According to rev-vdW-DF2//r2SCAN+rVV10, the reaction OH(surface) + 1/2 F2(g) → F(surface) + 1/2 O2(g) + 1/2 H2(g) on hydroxylated rutile SnO2(110), with 4.7 terminal OH and 4.7 bridging OH per nm², after replacing 2.3 OH per nm² by F (1.29 nm² cell) (remark: not checked against measurements; sensitive to the slab's thickness) has a mean energy of reaction for building up this coverage from zero of -0.48 eV.
According to r2SCAN + T-matrix and Boltzmann transport, a Cr_Si center in 3C-silicon carbide (F-43m) (defect charge +2, carrier-phonon scattering not included) (remark: this method missed its lab check on dopants that give free carriers; the defect's scattering is probably a little low; may not be converged in the phonon mesh) has a critical defect density nc for a 10% loss of lattice thermal conductivity (LTC) at 300 K of 7.6e+18 per cm³ and a critical defect density nc for a 50% loss of lattice thermal conductivity (LTC) at 300 K of 1.4e+20 per cm³.
According to rev-vdW-DF2, an adlayer of MeCp on Ir(211) (1.09 nm² cell) (remark: a forced packing, past saturation) has a work function Φ at 3.7 nm⁻² of 3.62 eV and an average net Bader charge on each adsorbate at 3.7 nm^-2 of -0.26 e.
According to LAK on r2SCAN geometries, a Zn atom (bonded to 4 O; 3.71 Å from the defect) at interstitial H (charge -1; as H on metal; nearest metals Zn at 1.7 Å, In at 2.0 Å, Ga at 2.9 Å, Zn at 2.9 Å and Zn at 3.2 Å) in amorphous oxide with a metal composition of In:Ga:Zn = 3:1:2 (remark: such values missed their lab check; a learned potential made the glass; usually not the lowest form at this charge) has a ⁶⁷Zn C_Q of 16.0 MHz.
At the transition-state theory on HSE06-D3(BJ)//r2SCAN+rVV10 level, the etch step Cl2(g) → Cl (on a further Si) + Cl (on the site's own Si and its neighbour H), with the surface's Si-H (the named bond) parted (the first reaction of Cl2 near the Si-H end group's bond of (*Si)(*SiH)2SiH) on Si(110):H (1 H per top Si) (1.25 nm² slab model) (remark: r2SCAN+rVV10 missed its lab check on barriers; a lower path may exist; another bond may react more easily) shows a log10 of the elementary-step rate per free surface site in s⁻¹ from the gas at p = 1 Torr and T = 25 °C of -2.0, a log10 of the elementary-step rate per free surface site in s⁻¹ from the gas at p = 1 Torr and T = 250 °C of 0.2, a log10 of the elementary-step rate per free surface site in s⁻¹ from the gas at p = 1 Torr and T = 600 °C of 1.5, a decadic logarithm of the barrier-crossing rate constant in s⁻¹ from the adsorbed state at 25 °C of 4.8 and a decadic logarithm of the barrier-crossing rate constant in s⁻¹ from the adsorbed state at 250 °C of 8.1.
At the r2SCAN meta-GGA level, wurtzite GaN with Be on 4.17% of the cation sites and O on 4.17% of the anion sites (stress-free, one quasi-random Ga46Be2N46O2 cell) (remark: not checked against measurements) shows an a lattice parameter of 3.174 Å and a c-axis length of 5.158 Å.
According to ωB97M-V//ωB97X-D3(BJ), the reactant complex of the gas-phase oxidative addition Ru(tmm)(CO)2 + CH3CH2I → Ru(C2H5)(tmm)I(CO)2 (singlet; tmm: trimethylenemethane) (remark: not checked against measurements) has a H_rel (298 K, separated reactants as zero) of -102.0 kJ/mol.
At the rev-vdW-DF2 level, an adlayer of tmeda on Si-terminated CoSi2(111) (1.49 nm² cell, tmeda: tetramethylethylenediamine) (remark: lies above a mixture of thinner and denser layers in rev-vdW-DF2) shows a work function Φ at 2.0 nm⁻² of 3.06 eV and an average net Bader charge on each adsorbate at 2.0 nm^-2 of -0.05 e.
According to RPBE, S at the Σ5 (001) twist boundary in body-centred cubic Mo (1 solute atom per 0.99 nm²) (remark: only its sign in r2SCAN was checked against measurements) has a solute-induced change in the work of separation per solute atom in the Rice-Wang model, lowest-energy site on either fracture surface (negative = embrittling) of -2.24 eV.
At the HSE06 hybrid DFT level, Heusler LuNi2Sn (r2SCAN-optimized geometry) shows a ⟨vF⟩ of 5.85 ×10⁵ m/s.
At the r2SCAN meta-GGA level, Sn-doped In2O3 (Ia-3, 4.8×10²⁰ cm⁻³, 1.56% of In sites substituted) (periodically repeated neutral dopants, site with 6 O neighbors and point symmetry -3, r2SCAN lattice constants of the pristine host, no SOC) (remark: not checked against measurements) shows a calculated host bandgap before doping of 1.647 eV.
At the optB88-vdW//rev-vdW-DF2 level, Zn(acac) adsorbed on Ru(0001) (acac: acetylacetonate) (remark: the same calculation in rev-vdW-DF2 missed its lab check) shows an E_form using solid Zn and CH4, H2O and H2 gases as references of 3.33 eV.
According to transition-state theory with Eckart tunneling on PW6B95-D3(BJ)//ωB97X-D3(BJ), the vapor-phase oxidative addition (OA) step Rh(CH2CHCH2)(CO) + Si2H6 → Rh(CH2CHCH2)(SiH3)2(CO) (remark: the same calculation in ωB97M-V missed its lab check on rates; in ωB97M-V at 300 °C it's limited by collisions, so only an upper bound; overstated, as the saddle lies below the reactants; may be far slower at low pressure) has a base-10 logarithm of the limiting high-pressure rate constant k∞ in cm³ molecule⁻¹ s⁻¹ at 100 °C of -9.5, a base-10 logarithm of the limiting high-pressure rate constant k∞ in cm³ molecule⁻¹ s⁻¹ at 200 °C of -9.4, a base-10 logarithm of the limiting high-pressure rate constant k∞ in cm³ molecule⁻¹ s⁻¹ at 300 °C of -9.4 and a base-10 logarithm of the limiting high-pressure rate constant k∞ in cm³ molecule⁻¹ s⁻¹ at 400 °C of -9.4.
According to r2SCAN with semicore states, an O atom (bonded to 2 Ga and 1 Zn at 1.86 to 1.92 Å) in low-density amorphous InGaZnO4 (5.53 g/cm³) (non-defective cell, melt-quench realization 3) (remark: such values missed their lab check; a learned potential made the glass) has a C_Q (e²qQ/h) of ¹⁷O of 4.74 MHz.
According to transition-state theory on HSE06-D3(BJ)//r2SCAN+rVV10, the ligand transfer F* + AlCl(CH3)2 → Cl* + AlF(CH3)2, which hands Cl to a top Hf atom (originally bonded to 6 F) on glassy HfF4 (A = 1.39 nm² per surface cell) (remark: r2SCAN+rVV10 missed its lab check on barriers; a barrierless path may exist; a ligand has nearly transferred in the adsorbed state; a lower path may exist; much of the barrier may be the way back from a partly reacted state; one site of one small amorphous model; the products lie above the transition state) has a common logarithm of the elementary-step rate constant in s⁻¹ at 150 °C, referenced to the adsorbed state of 1.9, a common logarithm of the elementary-step rate constant in s⁻¹ at 250 °C, referenced to the adsorbed state of 4.1 and a common logarithm of the elementary-step rate constant in s⁻¹ at 350 °C, referenced to the adsorbed state of 5.7.
At the HSE06-D3(BJ)//r2SCAN+rVV10 with a ωB97M-V cluster correction level, the etch step (*O)3Sn(OH) + HF(g) → (*O)3SnF + H2O(g) (HF replacing OH; Sn in place of the reacting Si atom) on α-cristobalite SiO2(101) with 4.9 single silanols per nm² (1.63 nm² cell) (remark: not checked against measurements; a lower adsorbed state, with the proton already passed, may exist) shows a reactant adsorption energy (negative if bound) of -0.57 eV.